Simulation summary

When Pt5PdSi3 [Amm2] is calculated with DFT-r2SCAN, the density of states within about 0.2 eV of the Fermi level is 0.205 states/eV per atom.
When orthorhombic SrPd3Au2 [#65] is calculated with DFT-HSE06 (remark: doubtful: the average over energy may be far from the value at the Fermi level itself, and can even change the other way), the density of states within about 0.4 eV of the Fermi level is 0.357 states/eV per atom.
When hexagonal BaCuAs [#194] is calculated with DFT-PBEsol (remark: without LO-TO splitting), the top optical phonon is 187 cm⁻¹.
We ran DFT-PBEsol on orthorhombic Ga3Al2AsBi4 [#44] and found that its calculated band gap is 0.00 eV.